We ran optB88-vdW//rev-vdW-DF2 on the reaction Rh(C2H4)2(acac)* → Rh(CH3C(O)CHC(CH2)O)(C2H4)2* + H* on Rh(111) precovered with 5.7 NH per nm² (1.57 nm² cell, acac: acetylacetonate) (remark: the same calculation in rev-vdW-DF2 missed its lab check on clean surfaces' barriers; the barrier may be far too high, as the path may not begin at the reactant's lowest pose; it binds differently on the clean surface) and found that its ETS(covered) − ETS(clean), both relative to the gas phase is 1.99 eV.
We ran optB88-vdW//rev-vdW-DF2 on the reaction Ru(dmbd)(CO)3* → Ru(dmbd)(CO)2* + CO* on Al-terminated RuAl(100) precovered with 1.2 dmbd per nm² (1.61 nm² cell, dmbd: 2,3-dimethylbutadiene) (remark: the same calculation in rev-vdW-DF2 missed its lab check on clean surfaces' barriers; the barrier may be far too high, as the path may not begin at the reactant's lowest pose; the saddle has no imaginary mode on a rigid slab; it binds differently on the clean surface) and found that its ETS(covered) − ETS(clean), both relative to the gas phase is 0.11 eV.
When the dissociation of Mo(N(CH3)2)4* into Mo(CH3NCH2)(N(CH3)2)3* and H* on Mo(321) with 5.4 preadsorbed Si atoms per nm² (supercell area of 1.67 nm²) is calculated with RPBE//rev-vdW-DF2 (remark: the clean surface was searched harder than the layer; it binds differently on the clean surface), the ETS(covered) − ETS(clean), both relative to the gas phase is 1.36 eV.
When the reaction H2* + F* → HF* + H* on Ir(211) precovered with 14.6 F per nm² (supercell area of 1.09 nm²) is calculated with rev-vdW-DF2 (remark: this method missed its lab check on clean surfaces' barriers; the layer has a lower arrangement that the search missed; the layer rearranges into a higher form than its reference, and a lower one may exist; the clean surface's value is doubtful; the clean surface was searched harder than the layer; it binds differently on the clean surface; the top lies below the separated reactants or products), the ETS(covered) − ETS(clean), both relative to the gas phase is 1.30 eV.